We ran DFT-r2SCAN on a neutral vacant Sc site (site 1 of 4) in Y3Sc4AlN8 in #3 (32-atom simulation cell, with respect to the elemental phases) (remark: doubtful: the cells may be in different spin or electronic states, so their differences needn't come from the stated change) and found that its formation enthalpy is 9.6 eV.